{"formula": "OH-terminated α-cristobalite SiO2(101) with 4.9 single Si-OH groups per nm²", "case": "band of the O-H stretch of hydrogen-bonded OH bonded to Si (one mode per cell) at the reacting site after the step O-Hf(C5H5)(NMe2)(OH)* + H2O → O-Hf(C5H5)(OH)2* + HNMe2 (earlier: HfCp(NMe2)3 binds at O-H and loses NMe2 as HNMe2, then H2O replaces the grafted group's NMe2 with OH, releasing HNMe2), 1.6 nm² surface cell", "xc": "rev-vdW-DF2", "remark": "the product may have lower forms", "mean length of the bonds involved in the stretch [Å]": 0.995}